First-principles data

Mo_{Ni} in 2H-NiBaO3 (1 in every 6 substituted) was studied in r²SCAN, where its substitution energy equals -3.91 eV.
Bi_{Zn} in ZnBr2 [#137] (1 in every 8 substituted) was studied in TASK, where its net spin moment of the cell equals 1 μB and its largest spin moment on one atom equals 0.371 μB.
Within optB88-vdW, Cs_{Ba} (site 2 of 2) in Bi2Ba2O7 [#74] (1 in every 8 substituted) (remark: doubtful: it includes the strain energy of another functional's geometry) is found to have a substitution energy of 4.87 eV.
Within HSE12, ordered In0.6Ga0.4Te (110) [#139] (9.1 Å thick film) (remark: doubtful: it includes the strain energy of another functional's geometry) is found to have a surface energy of 0.22 J/m2.
Ca4AuAg2In [R-3m] was studied in HSE03, where its density of states within about 0.4 eV of the Fermi level equals 0.504 states/eV per atom.
Within GGA-PBEsol, ZnCuPd3 (001) [#63] (4.0 Å thick film) is found to have a surface energy of 1.79 J/m2.
In substituting for Si in HfWSi [Pnma] (1 in 8) was studied in GGA-PBEsol, where its density of states within about 0.4 eV of the Fermi level equals 0.366 states/eV per atom.
Within HSE, Sn6Au3NiPd2 (100) [#12] (10.8 Å thick film) is found to have a work function of 4.27 eV.
Within r²SCAN, CdMg2CaTe4 [#139] is found to have a formation energy of -1.03 eV/atom.
Within optB88-vdW, Pd_{Pt} (next to 5 Al and 7 Pt) in Al3Pt5 [#55] (1 in every 20 substituted) (remark: doubtful: it includes the strain energy of another functional's geometry) is found to have a substitution energy of 0.05 eV.
Within DFT-LDA, a 2D form of TaScO4 [#10] (2 ML) is found to have a calculated band gap of 3.53 eV.
Ag_{Ir} in Ga4Pd3IrY2 [#115] (1 in every 4 substituted) was studied in r2SCAN+SOC (remark: doubtful: it includes the strain energy of another functional's geometry), where its substitution energy equals 1.10 eV.
Zn2AuLa8 (110) [#12] (10.0 Å thick film) was studied in HSE, where its work function equals 2.83 eV.
Within PET-OMAD-S (machine-learned potential), MoTa2N3 (10-10) [#189] (13.4 Å thick film) is found to have a surface energy of 3.24 J/m2.
Within GGA-PBEsol, the (10-10) surface of Mn5Co [P-62m] (7.4 Å film) (remark: doubtful) is found to have a density of states within about 0.2 eV of the Fermi level of 1.011 states/eV per atom, a spin polarisation near the Fermi level of 10.99 % and a largest spin moment on one atom of 3.303 μB.
Within GGA-PBEsol, v_{Pd}⁰ (site 4 of 5) in In3Pd12W [#123] (periodic cell with 32 atoms) is found to have a density of states within about 0.4 eV of the Fermi level of 0.550 states/eV per atom.
Within r2SCAN+SOC, the (10-10) surface of La2Rh3Zn [P63/mmc] (14.5 Å film) is found to have a density of states within about 0.2 eV of the Fermi level of 0.646 states/eV per atom.
TaZr2TiSe8 [#10] was studied in r2SCAN+D3(BJ), where its density of states within about 0.4 eV of the Fermi level equals 0.360 states/eV per atom, its shear modulus (Hill average) equals 26.79 GPa, its Young's modulus (Hill average) equals 64.81 GPa and its Poisson's ratio (Hill average) equals 0.210.
Within HSE, Nb3N2 (0001) [#167] (10.3 Å thick film) is found to have a density of states within about 0.2 eV of the Fermi level of 0.506 states/eV per atom.
Al_{Sb}⁰ in AlInPSb [#156] (periodic cell with 36 atoms) was studied in MS-B86bl, where its density of states within about 0.4 eV of the Fermi level equals 0.120 states/eV per atom.
Sb_{i}⁰ in RbSbS2 [#2] (32-site supercell, all Δμ = 0 relative to the elemental phases) was studied in r²SCAN, where its formation energy equals 2.19 eV.
InZnLaCa (110) [#216] (8.0 Å thick film) was studied in GGA-PBEsol, where its work function equals 3.43 eV.
Zn2Er [#74] was studied in MACE-MPA-0 (machine-learned potential), where its volume equals 19.7 Å³/atom.
Within PBEsol+D3, Mg2SrO3 [#71] is found to have a calculated smallest direct gap of 3.272 eV.